Computed values

We ran r2SCAN on an In atom (bonded to 5 O; 3.97 Å from the defect) at an O vacancy (charge 0; the missing O was bonded to 1 In, 1 Ga and 2 Zn; nearest metals Ga at 1.6 Å, Zn at 1.7 Å, In at 2.1 Å, Zn at 2.6 Å and Ga at 3.3 Å) in amorphous In-Ga-Zn oxide (In:Ga:Zn = 1:1:4) (remark: not checked against measurements; a learned potential made the glass; with the core hole its sign may differ) and found that its initial-state In 1s binding-energy shift (relative to its element's mean in the defect-free film) is 0.01 eV and its initial-state In 1s binding-energy shift (relative to the same atom without the defect) is -0.03 eV. We ran r2SCAN on an In atom (bonded to 5 O; 3.84 Å from the defect) at an O vacancy (charge +2; the missing O was bonded to 1 In and 2 Ga; nearest metals In at 2.1 Å, Ga at 2.2 Å, Ga at 2.4 Å, Ga at 3.0 Å and Ga at 3.7 Å) in amorphous InGaO_x (In/Ga = 1/2) (remark: not checked against measurements; a learned potential made the glass; includes a lasting rearrangement of the glass; without the cell's charged background, about 0.2 eV higher per unit of positive charge; with the core hole its sign may differ) and found that its initial-state In 1s binding-energy shift (relative to its element's mean in the defect-free film) is 0.44 eV and its initial-state In 1s binding-energy shift (relative to the same atom without the defect) is 0.31 eV. We ran r2SCAN on an In atom (bonded to 5 O; 3.47 Å from the defect) at interstitial H (charge -1; as H on metal; nearest metals Zn at 1.6 Å, In at 2.0 Å, In at 3.3 Å, In at 3.3 Å and Zn at 3.4 Å) in amorphous In-Ga-Zn oxide (In:Ga:Zn = 5:1:6) (remark: not checked against measurements; a learned potential made the glass; usually not the lowest form at this charge; without the cell's charged background, about 0.2 eV higher per unit of positive charge; with the core hole its sign may differ) and found that its initial-state In 1s binding-energy shift (relative to its element's mean in the defect-free film) is -0.05 eV and its initial-state In 1s binding-energy shift (relative to the same atom without the defect) is 0.11 eV. We ran r2SCAN on an In atom (bonded to 5 O and 1 H; to 6 O without the defect; 2.02 Å from the defect) at an O vacancy with one H 3.6 Å away (charge -1; as H on metal; the missing O was bonded to 2 In and 1 Ga; the metals nearest to the vacant site are Zn at 1.5 Å, In at 1.9 Å, Zn at 2.1 Å, Zn at 2.6 Å and Ga at 3.0 Å) in InGaZnO4 (amorphous, quench rate = 270 K/ps) (remark: not checked against measurements; a learned potential made the glass; metals trap two of the electrons, and in HSE06 such forms are almost never as stable as charge +1; includes a lasting rearrangement of the glass; without the cell's charged background, about 0.2 eV higher per unit of positive charge; with the core hole its sign may differ) and found that its initial-state In 1s binding-energy shift (relative to its element's mean in the defect-free film) is 0.30 eV and its initial-state In 1s binding-energy shift (relative to the same atom without the defect) is 0.13 eV.